DFT results

We ran r²SCAN on Be2 Cd1 Te5 Zn2 (R3m, no. 160) and found that its formation enthalpy is -0.5 eV atom⁻¹.

When Co1 Fe1 Ga2 (C2/m, no. 12) is calculated with PBEsol+SOC, the mean density of states in a window of roughly ±0.4 eV centred on EF is 0.887 states/eV per atom, the maximum spin magnetic moment on a single atom is 0.665 μ_B and the maximum absolute site-resolved orbital moment m_orb is 0.025 μ_B.

We ran GGA-PBEsol on Hf2 O6 Ti1 (C2/m, no. 12) and found that its K0 is 147 GPa.

When As1 Bi1 Cd2 K1 Na1 (Imm2, no. 44) is calculated with r²SCAN, the atomic volume is 29 Å^3/atom.

When fluorite-type PtIn2 (+3% shear strain between [110] and [001]) is calculated with N12, the mean density of states in a window of roughly ±0.2 eV centred on EF is 0.382 states/eV per atom, the average Fermi velocity is 11.25 10⁵ m/s, the strain energy is 1.980 meV per atom and the shearing stress is 0.932 GPa.

When Mg3BN3 (P63/mmc) (-3% biaxial strain in the (0001) plane, other dimensions held) is calculated with HSE, the calculated minimum vertical band gap is 2.897 eV, the strain energy is 19.81 meV per atom and the ⟨σ∥⟩ (tension positive) is -9.061 GPa.

We ran GGA-PBEsol on Al2 Ga1 In2 P5 (I-4m2, no. 119) (+2.25% shear strain between [110] and [001]) and found that its static dielectric constant ε0 is 12.

When Sn1 Sr4 Te5 (I4/mmm, no. 139) (+1.5% uniaxial strain along [001]) is calculated with SG4, the atomic volume is 36 Å^3/atom.